First-principles data

Mg2CoSn2 (space group C2/c), 119Sn Mössbauer resonance by DFT-r2SCAN => isomer shift against CaSnO3 or SnO2 (Sn) 2.04 mm/s, quadrupole splitting (Sn) -1.94 mm/s, field gradient Vzz (Sn) 20.5 ×10²¹ V/m², field gradient's asymmetry (Sn) 0.94
Sc2MnInC (space group P4/mmm) by DFT-r2SCAN => mean Bader charge (Sc) 1.55 e, mean Bader charge (Mn) 0.47 e, mean Bader charge (In) -1.49 e, mean Bader charge (C) -2.08 e
MgCdSi2P4 (space group I-4) by DFT-r2SCAN => distance to the next valence band 0.15 eV
CaPd2Zn (space group R-3m) by DFT-r2SCAN => width of hyperbolic range 0.21 eV, mean interband ε2 from 800 to 2500 nm 16
VOs (space group Pm-3m) by DFT-r2SCAN => magnetic moment 0.37 μB/atom
Pb4CdTe5 (space group I4/mmm) by r2SCAN+rVV10 => hole mass (in the ab plane) 0.29 m_e, hole mass (along c) 0.12 m_e
Ba2PuHfN4 (space group P4mm) by DFT-r2SCAN => sizes of spin moments (with spin-orbit coupling, Pu) 3.20 μB, net spin moment (with spin-orbit coupling) 3.84 μB per formula unit
C4H6LiN3O6 (space group P-1) by r2SCAN+rVV10 => nearest neighbours (O–H) 0.97 Å, nearest neighbours (N–H) 1.03 Å, nearest neighbours (C–O) 1.23 Å, nearest neighbours (N–N) 1.30 Å, nearest neighbours (C–N) 1.34 Å, nearest neighbours (Li–O) 1.91 Å
Y2NiCu3Ge4 (space group P-4m2) by DFT-r2SCAN => states at the Fermi level 0.38 per eV per atom
PdPuCl6 (space group C2/m) by r2SCAN+rVV10 => sizes of spin moments (with spin-orbit coupling, Pu) 3.75 μB
FeNi6Pd (space group P4/mmm) by DFT-r2SCAN => nearest neighbours (Fe–Ni) 2.46 Å, nearest neighbours (Ni–Ni) 2.46 Å, nearest neighbours (Ni–Pd) 2.52 Å
BaScBi (space group I4/mmm) by r2SCAN+rVV10 => quadrupole coupling size (Sc) 15.6 MHz, highest NQR line (Sc) 3.18 MHz, field gradient Vzz (Bi) 1.34 ×10²¹ V/m², field gradient's asymmetry (Bi) 0.00, quadrupole coupling size (Bi) 13.7 MHz, highest NQR line (Bi) 2.29 MHz
SrPdAgAs2 (space group P4/nmm) by DFT-r2SCAN => states at the Fermi level 0.28 per eV per atom
Ca3Ni7Sn2 (space group R-3m) by DFT-r2SCAN => field gradient Vzz (Sn) -13.0 ×10²¹ V/m², field gradient's asymmetry (Sn) 0.00
Hf2ZrCo2Pd2As4 (space group Pm) by DFT-r2SCAN => resistivity times mean free path along worst axis 193 ×10⁻¹⁶ Ω m²
TlYMgBr6 (space group P-31c) by DFT-HSE06 => computed least direct gap 4.48 eV, computed band gap with spin-orbit coupling 4.30 eV, computed least direct gap with spin-orbit coupling 4.30 eV